Computed values

PBEsol run on gallium oxide, (100) thin film, thickness ~12 Å, Al replacing the outermost Ga atoms finished: electron affinity = 4.23 eV